First-principles data

formula	symmetry	system	functional	remark	surface energy [J/m²]
MgAl10O16	R3m, no. 160	(11-20) slab	r2SCAN	-	2.0
Cs3TeF	Pm-3m, no. 221	(2 1 1) slab	r2SCAN+rVV10	-	0.3
MoPt2	Immm, no. 71	(0 1 5) slab	r2SCAN	-	2.5
Zn16SnSi16Sb31	C2, no. 5	(3 1 0) slab	r2SCAN	-	0.7
CdBeTe2	I-42d, no. 122	(1 0 2) slab	r2SCAN+rVV10	-	0.5
Ba7CaPt8Te8O48	P312, no. 149	(0001) slab	r2SCAN	-	0.9
Be8Cd8Sn16AsP31	P1, no. 1	(0 1 0) slab	r2SCAN	may be polar	0.9
kesterite Cu2BeSnS4	-	(1 0 0) slab	r2SCAN	-	0.9
Rb2MnO4	Pnma	(102) surface	r2SCAN	-	0.3
Sc3Te	Cmcm, no. 63	(0 1 0) slab	PBEsol	-	1.1
RuSi15B8P8	C2, no. 5	(0 2 1) slab	r2SCAN	may be polar	1.7
Rh2PtSn4	R-3m, no. 166	(10-14) slab	r2SCAN	-	1.0
Mn2Ni	Pnma	(100) surface	r2SCAN	-	2.1
Cu3RuO6	R-3, no. 148	(12-32) slab	r2SCAN	-	0.7
SrPtIn	Pnma, no. 62	(1 0 0) slab	r2SCAN	-	0.9
AgHg8Zn7O16	P-1, no. 2	(1 0 0) slab	r2SCAN	-	0.4
Ag8Mg16Ga7AlTe32	I-42m, no. 121	(1 0 1) slab	r2SCAN	-	0.4
Nd3GaC3	Pmma, no. 51	(1 0 1) slab	r2SCAN+D4	-	1.2
Nb2MoSi	P4_2/nbc, no. 133	(1 1 0) slab	r2SCAN	-	2.3
Mg8Hg16Cd7SnS32	I-42m	(102) surface	r2SCAN	-	0.4
Sc2FeSi2	C2/m, no. 12	(2 0 -1) slab, without spin polarization	PBEsol	-	1.4
Li2SrGeSe4	I-42m	(100) surface	r2SCAN+rVV10	-	0.5
cubic SrTiO3	-	(0 0 1) slab	r2SCAN+rVV10	-	1.5
HfNi3	Pmmn	(101) surface, no spin	r2SCAN+rVV10	-	2.7